CdGeCl6 in R3, nanosheet, 2 layers by r²SCAN+rVV10 (remark: doubtful) → VBM depth below vacuum 8.11 eV
InAlN2 in I-42d, (110) surface, 6.7 Å film by PBE0@PBE → VBM depth below vacuum 6.42 eV
GaAuTe2(11-20) slab in R3m, 4.4 Å film by DFT (PBEsol) → VBM depth below vacuum 5.39 eV
GeO2, slab cut parallel to the (101) plane, about 7 Å thick by PBE0@PBE → VBM depth below vacuum 9.26 eV
InSb3Se3TeS2, sheet by rev-vdW-DF2 (remark: doubtful) → VBM depth below vacuum 5.41 eV
HfNiSi in F-43m, (110) surface, 8.1 Å film by DFT (PBEsol) → VBM depth below vacuum 4.04 eV
AlN(11-20) slab, 4.7 Å film by HSE06@PBE → VBM depth below vacuum 6.26 eV; vs experimental value: AlN (P63mc): ionisation energy = 9.5 eV (air-exposed epitaxial film, unchanged after sputter and anneal, synchrotron ARUPS)
InAl2AsSb2 in Cm, (010) surface, 8.7 Å film by revTPSS → VBM depth below vacuum 4.93 eV
TiHfS4 in P2/m, nanosheet, 1 layer by r²SCAN+D3(BJ) → VBM depth below vacuum 6.40 eV
WSSe in Cm, nanosheet, 1 layer by vdW-DF-cx (remark: doubtful) → VBM depth below vacuum 5.89 eV
In5As4Sb(11-20) slab in R3m, 8.7 Å film by LAK → VBM depth below vacuum 5.07 eV
NbS2I2, nanosheet by HSE06@PBE → VBM depth below vacuum 5.83 eV
rutile-type VF2(001) slab, 6.6 Å film by LDA+U → VBM depth below vacuum 3.32 eV
In5P2As3(11-20) slab in R3m, 6.5 Å film by DFT (PBE) → VBM depth below vacuum 5.02 eV
ScInO3(11-20) slab in P3m1, 10.1 Å film by r2SCAN meta-GGA → VBM depth below vacuum 4.55 eV
GaSBr in Pmmn, sheet, 1 layer by rev-vdW-DF2 → VBM depth below vacuum 6.53 eV
WSe2, nanosheet, under +1% of biaxial strain in its plane by DFT (PBE) → VBM depth below vacuum 5.15 eV
Ga3SbAs2(11-20) slab in P3m1, 4.2 Å film by DFT (PBE) → VBM depth below vacuum 5.11 eV
Zn2HgS2Se(100) slab in Imm2, 7.9 Å film by HSE06@PBE → VBM depth below vacuum 6.43 eV
2H-SiC in P63mc, (10-10) surface, 13.3 Å film, hydrogen-capped by HSE06@PBE → VBM depth below vacuum 5.54 eV
SrHBr(100) slab in P4/nmm, 10.5 Å film by DFT (PBEsol) → VBM depth below vacuum 5.07 eV
Bi2YSbS6 in Cm, nanosheet, 2 layers by r²SCAN+rVV10 (remark: doubtful) → VBM depth below vacuum 5.86 eV
Al2TeSe, sheet by revPBE+D3 (remark: doubtful) → VBM depth below vacuum 5.29 eV
CuPt-ordered Ga2PAs(11-20) slab, 5.9 Å film by DFT (PBE) → VBM depth below vacuum 5.22 eV